DFT results

Compound, System, Functional, Remark, Result
m-hafnium(IV) oxide, "C_O, charge +1, spin 1/2, on the O site with 3 Hf at a mean 2.08 Å, about C1 symmetry, nucleus: C with 1 O at 1.46 Å and 2 Hf at 2.14 to 2.20 Å, part of the defect and with the most spin", HSE06, -, ¹³C hyperfine tensor eigenvalue with the smallest absolute value 21.3 MHz; ¹³C hyperfine principal value A2 (intermediate in magnitude) 27.7 MHz; ¹³C hyperfine principal value Azz (largest in magnitude) 218 MHz; core spin-polarisation contribution to the ¹³C Fermi contact term -73.1 MHz
"C-substituted Pca2₁ HfO2, 3.12% of cation sites", "zero stress, single Hf31CO64 SQS cell, homogeneous polarization switching with polar and spacer layers interchanged", r2SCAN+rVV10, this method missed its lab check; real films switch at far lower fields, "Ec (intrinsic, max. path slope, forward) 16.2 MV/cm; backward intrinsic coercive field (maximum-slope estimate from the switching path) 10.1 MV/cm"
amorphous SiO2 film surface with an areal OH density of 4.1/nm², "tetrakis(tert-butoxo)hafnium adsorbed on a full inhibitor layer of butylphosphonic acid (bound by BuPO3H2 + OH* → PC4H10O3* + H2O; 3.4 per nm²), 1.45 nm² supercell, gas pressure 10 Pa", transition-state theory on ωB97M-V//r2SCAN+rVV10, not checked against measurements; crowded by its periodic images; one patch of a glass that a learned potential made; the slab has a lower form; with estimated vibrations, "log10(equilibrium coverage) of the molecularly adsorbed species at 250 °C, as a fraction of sites and with reactions neglected -7.6"
individual silver atom adsorbed on Si(111) whose outermost atoms are each terminated by one hydrogen atom, before reaction with the surface, HSE06+D3(BJ)//r2SCAN+rVV10, the same calculation in r2SCAN+rVV10 missed its lab check, "−E_ads, relative to the free atom (positive for stable adsorption) 0.54 eV"